r²SCAN ΔSCF gives the O atom (of those within 4 Å) whose 1s level changes most at an O vacancy (charge +2) in amorphous indium-zinc oxide (1:1 In:Zn) (remark: not checked against measurements; a learned potential made the glass; some sites aren't minima in HSE06; some sites include a lasting rearrangement of the glass) a 1σ of the O 1s CLS (N = 32 sites) of 0.39 eV.

LAK ΔSCF on r²SCAN geometries gives the O atom (of those within 4 Å) whose 1s level changes most at interstitial H (charge -1) in amorphous gallium-zinc oxide (5:1 Ga:Zn) (remark: not checked against measurements; a learned potential made the glass; some sites include a lasting rearrangement of the glass; most sites probably have a lower form) a 1σ of the O 1s CLS (N = 32 sites) of 0.52 eV.

r²SCAN ΔSCF predicts that a hydroxyl's O at an O vacancy holding two H (charge +2) in non-crystalline In–Ga–Zn oxide with [In]:[Ga]:[Zn] = 2:1:1 (remark: a learned potential made the glass; some sites include a lasting rearrangement of the glass) has a 1σ of the O 1s CLS (N = 8 sites) of 0.36 eV.

r²SCAN ΔSCF gives the O atom (of those within 4 Å) whose 1s level changes most at an O vacancy holding one H (charge +1) in a-InGaZnO4 model prepared by cooling at 3 K/ps (remark: not checked against measurements; a learned potential made the glass; some sites include a lasting rearrangement of the glass) a 1σ of the O 1s CLS (N = 24 sites) of 0.45 eV.